Calculated properties

amorphous In-Zn mixed oxide with a molar In-to-Zn ratio of 1:5, Zn atom (bonded to 4 O at 1.96 to 2.06 Å) (the lower in coupling of 2 such), quenched, defect-free, sample ID 4
functional: DFT-r2SCAN
remark: such values missed their lab check; a learned potential made the glass
⁶⁷Zn quadrupole coupling constant (C_Q): 34.2 MHz
electric field gradient asymmetry parameter: 0.18

monoclinic HfO2(010) between TiN(001) electrodes, O atom (bonded to 3 Hf at 2.10 to 2.45 Å and 1 La at 2.29 Å; bonded to the added La; 3.2 Å into the monoclinic HfO2(010) from the electrode's outer plane) at La on Ti's site (1.0 Å outside the electrode's outer plane) in a stack
functional: LAK ΔSCF on r2SCAN geometries
remark: atoms' shifts narrowly missed their lab check; one small model of the interface; the stack has a lower, rebuilt form; includes a wider rearrangement of the stack; the oxide's binding energies are probably too high
Fermi-level-referenced O 1s binding energy (calibrated with one measured line): 530.77 eV

single Pt atom adsorbed on Mg(0001)
functional: RPBE
remark: the same calculation in r2SCAN+rVV10 missed its lab check on metal adatoms; the adatom is metastable, as it's lower once it enters or rearranges the surface
Eb of the adatom relative to the free atom (negative = bound): -5.130 eV

otherwise H-covered Ge(001)-2×1, with one Ga atom as the first atom's partner in its dimer, reaction Cl* + H* → HCl(g) (recombinative desorption) at neighbouring atoms of two dimers in one row (Ge-Cl and Ge-H), no H on Ga, 2.56 nm² cell
functional: HSE06-D3(BJ)//r2SCAN+rVV10
remark: r2SCAN+rVV10 missed its lab check on barriers; no saddle was found
activation energy: 2.17 eV

α-cristobalite SiO₂(101) at a single-silanol coverage of 4.9 groups/nm², etch step (*CH2)SiF3 + HCl(g) → *CH3 + SiClF3(g) (HCl breaking the last Si-C back bond), supercell cross-section 1.63 nm²
functional: HSE06-D3(BJ)//r2SCAN+rVV10 with a ωB97M-V cluster correction
remark: not checked against measurements
energy change on adsorption of the intact reactant (negative if bound): -0.45 eV
reaction energy ΔEr (free reactants → free products): -0.47 eV
energy of the adsorbed products relative to the separated reactants: -0.68 eV
E_des of the gaseous product: 0.22 eV

surface SiH₃CH₃ splitting into CH₃ and SiH₃, all adsorbed, on Co/Si-terminated CoSi(100) precovered with 1.9 C5H5 (Cp) per nm², cell cross-section 1.56 nm^2
functional: harmonic transition-state theory on r2SCAN+rVV10//rev-vdW-DF2
remark: the same calculation in rev-vdW-DF2 missed its lab check on clean surfaces' barriers; the slab's lower magnetic state isn't used
log10 kb (s⁻¹ per site, unit coverages) at 300 °C: 1.5
log10 of the reactive sticking probability at 300 °C, assuming no blocking by the layer: -1.5

reaction Al(hfac)Cl2* → AlCl2* + hfac* on Al/Cu-terminated η2-CuAl(001) (axes b < c < a), hfac: hexafluoroacetylacetonate
functional: harmonic transition-state theory on r2SCAN+rVV10//rev-vdW-DF2
remark: the same calculation in rev-vdW-DF2 missed its lab check on barriers
log10 k_fwd (s⁻¹) at 200 °C: -3.7
log10 k_fwd (s⁻¹) at 300 °C: -0.7
log10 k_fwd (s⁻¹) at 400 °C: 1.5
log10 kb (s⁻¹ per site, unit coverages) at 300 °C: 6.9
log₁₀ of the surface reaction probability per collision from the gas phase at 300 °C: 0.0

Sn in place of one Al atom 2.9 Å below the Al-terminated NiAl(100) surface
functional: r2SCAN+rVV10 on rescaled rev-vdW-DF2 geometries
remark: the same calculation in rev-vdW-DF2 missed its lab check on pure metals
E_segr from a like site at 5.7 Å depth to this site (negative if exothermic): -0.09 eV

bare Pt(111) slab, Ti atom (in Cl3Ti; bonded to 3 Cl, and to 3 Pt of the surface) of the adsorbed product of the step TiCl4 → TiCl3* + Cl*, areal coverage of 0.94 per square nanometer
functional: r2SCAN ΔSCF on r2SCAN+rVV10 geometries
remark: its lab check passed, but had no case like this; the program warned about the relaxation's electronic state; its calibration, in a metal, may not carry over; the product may have lower forms; less sure for a transition metal in a compound
Ti 2p3/2 core-level binding energy relative to EF (calibrated against one experimental peak): 455.50 eV

Si₀.₅Ge₀.₅(100) with Si–Ge dimers carrying OH on the Si and H on the Ge, the Si end alternating from side to side along the row, recoil ejection of GeH from the surface, single-trajectory result for a 8.068 eV outward normal recoil of the whole GeH group, 2 Ge-Ge and 1 Ge-Si bonds to the surface, Ge 2.09 Å below the highest atom, 1.22 nm² cell at 0 K
functional: r2SCAN molecular dynamics
increase in potential energy at t = 138.87 fs: 5.84 eV
increase in potential energy at t = 173.37 fs: 6.12 eV

MoOF₄ adsorbed on CH₃-precovered Mo(110) with 7.1 CH₃ per nm², cell cross-section 1.12 nm^2
functional: optB88-vdW//rev-vdW-DF2
remark: the same calculation in rev-vdW-DF2 missed its lab check on clean surfaces; the layer rearranges into a higher form than its reference, and a lower one may exist; it may split as it lands
ΔE_ads relative to the clean surface (positive = weaker adsorption): 1.81 eV

regular Hf-O bond in the interfacial region of orthorhombic Hf₀.₅Zr₀.₅O₂(100) on amorphous Al₂O₃, 0.0 Å into the amorphous Al2O3 from interface 1, total charge 0, reaction: among the atoms of Hf-O + H2O, a step that breaks Al-O, Al-O, Al-O and O-H and forms Zr-O, Hf-O, Al-O, Al-O, Al-O and O-H
functional: RPBE + transition-state theory with a kT/h prefactor
remark: one path at one site in one model; a more direct path may be much lower; not checked against measurements
log10(kf/s⁻¹) with zero-point energy correction at 125 °C: -3.8
log10(kf/s⁻¹) with zero-point energy correction at 400 °C: 3.3
log10 of the backward rate constant in s⁻¹, including ZPE correction, at 125 °C: 0.7
log10 of the backward rate constant in s⁻¹, including ZPE correction, at 400 °C: 5.9

SiH₂N(CH₃)₂–H bond-breaking step SiH₃N(CH₃)₂* → SiH₂N(CH₃)₂* + H* on Si-terminated t-MoSi₂(112) with 1.8 C₆H₆ nm⁻² preadsorbed, cell cross-section 1.65 nm^2
functional: harmonic transition-state theory on rev-vdW-DF2
remark: this method missed its lab check on clean surfaces' barriers; an adsorbed state may be short-lived; the barrier may be too high, as the path starts above the reactants' lowest state; may be too fast, as any rise to the separated fragments isn't counted
log10 k_fwd (s⁻¹) at 200 °C: 7.3
log10 k_fwd (s⁻¹) at 300 °C: 8.4
log10 k_fwd (s⁻¹) at 400 °C: 9.2

tantalum hemicarbide in P-3m1, No. 164, gold substituting for carbon, element-rich limits at μi = μi(pure element) or where a vacancy formation energy reaches zero, other compounds neglected
functional: PBEsol on r2SCAN geometries
remark: not checked against measurements
defect formation energy of dissolved Au, Ta-rich chemical potentials, bulk Au reference: 5.94 eV
defect formation energy of dissolved Au, C-rich chemical potentials, bulk Au reference: 7.94 eV

non-crystalline GeSe, reaction Ge-Ge + HCl → Ge-Cl + H-Ge of one molecule with one Ge-Ge bond, at one representative 2.47 Å bond, attacked Ge coordinated to 2 Se and 2 Ge, leaving Ge coordinated to 2 Se and 2 Ge at 91°, 102° and 151° to that bond
functional: r2SCAN+rVV10
remark: not checked against measurements; a learned potential made the glass
ΔE(free molecule + empty glass → pre-reaction complex): -0.36 eV

film of Hf₀.₅Zr₀.₅O₂ on SiO₂-covered Si(001), Si atom (bonded to 4 O at 1.59 to 1.62 Å; 3.5 Å from the defect's centre; 1.7 Å into the amorphous SiO2 from the SiO2/Hf0.5Zr0.5O2 interface nearest the channel's lower face) at an O vacancy (charge +2; 0.9 Å into the amorphous Hf0.5Zr0.5O2 from the SiO2/Hf0.5Zr0.5O2 interface nearest the channel's lower face) in a stack
functional: HSE06 ΔSCF
remark: atoms' shifts narrowly missed their lab check; one small model of the interface; includes a wider rearrangement of the stack; atoms move off their sites; the frozen core made Si's shifts 12% too large in test molecules; includes this model's interface dipole
Si 2p binding energy minus its mean over interior atoms of the silicon without the defect: 3.69 eV

AbC AcB-stacked antiparallel bilayer CdCl₂, bottom-up stacking notation, uppercase anions
functional: rev-vdW-DF2 with spin-orbit coupling
remark: not checked against measurements
⟨φ⟩_top − ⟨φ⟩_bottom (layer averages of the electrostatic potential at the atoms): -6.7 mV

isolated Au adatom on Al(111) under 3% biaxial tensile strain
functional: transition-state theory on RPBE with r2SCAN+rVV10's prefactor
remark: not checked against measurements; only a scale, as the barrier is under 3 kT
site-to-site jump frequency per path along the easiest direction at 250 °C: 1.3e+11 s⁻¹
site-to-site jump frequency per path along the easiest direction at 400 °C: 2.3e+11 s⁻¹

a-In–Ga–Zn–O with cation ratio In:Ga:Zn = 4:1:1, Zn atom (bonded to 4 O at 1.86 to 2.04 Å), quenched, defect-free, sample ID 6
functional: HSE06 on r2SCAN geometries
remark: such values missed their lab check; a learned potential made the glass
⁶⁷Zn quadrupole coupling constant (C_Q): -27.2 MHz

CHCC* dissociation into CHC* and C* on the Hf/N-terminated HfN(100) surface
functional: harmonic transition-state theory on rev-vdW-DF2
remark: this method missed its lab check on barriers; the barrier may be too low, as DFT didn't follow the whole path; a much lower path may exist
log10 k_fwd (s⁻¹) at 200 °C: -8.0
log10 k_fwd (s⁻¹) at 300 °C: -4.4
log10 k_fwd (s⁻¹) at 400 °C: -1.8
log10 kb (s⁻¹ per site, unit coverages) at 300 °C: 4.8

zinc-blende indium phosphide, vacancy–phosphorus defect pair (Vac_In–P_In), charge 0, spin 1/2, about Cs symmetry, nucleus: In with 4 P at 2.55 to 2.58 Å, 2.55 Å from the atom with the most spin, mean of 2 alike
functional: DFT-HSE06
remark: a lower, rearranged state exists; the isotropic part lacks core polarization
Fermi contact hyperfine parameter a of ¹¹⁵In: -95.9 MHz
¹¹⁵In dipolar hyperfine coupling T (A∥ = A_iso + 2T): 2.86 MHz

reaction [TiO(OH)₄]²⁻ + C₃H₆O₃ ⇌ [TiO(C₃H₄O₃)(OH)₂]²⁻ + 2 H₂O in aqueous solution, ligand, in any protonation state: L-lactate
functional: ωB97M-V/SMD//B3LYP-D4 with 12 explicit outer waters plus a DLPNO-CCSD(T) correction found without them
remark: not checked against measurements, and ωB97M-V/SMD's mean absolute error on binding constants is 2.5 log units
logarithmic equilibrium constant log K at 25 °C: 11.9

Ba-site-substituted BaTiO₃ in the perovskite structure (1 Zn per 8 f.u.), fully relaxed, space group P4mm
functional: r2SCAN+rVV10
remark: not checked against measurements
effective CN of Zn atoms: 4
Δr_max(Zn) from the ideal site: 1.25 angstrom
mean titanium–ligand distance: 1.937 angstrom
minimum bond length around Ti: 1.789 angstrom
effective CN of Ti atoms: 5
Δr_max(Ti) from the ideal site: 0.29 angstrom

Cl-terminated m-HfO₂(-111) (9.2 Cl nm⁻²), reaction Hf(CF3COO)* + 3 Cl* → Hf vacancy + HfCl3(CF3COO)(g) at a top Hf atom (originally bonded to 4 O and 3 Cl), 1.31 nm^2 surface supercell
functional: rev-vdW-DF2//r2SCAN+rVV10
remark: not checked against measurements; includes the strain of a crowded layer; may include a rearrangement of the surface
desorption energy of the volatile etch product: 1.98 eV